ScCoPdAl [F-43m, no. 216]
functional: r2SCAN + SOC
magnetic anisotropy constant: -0.75 MJ/m³
magnetic anisotropy energy: -0.28 meV per magnetic atom

Ba2PdPtAu6 [C2/m, no. 12]
functional: DFT-r2SCAN
states at the Fermi level: 0.25 per eV per atom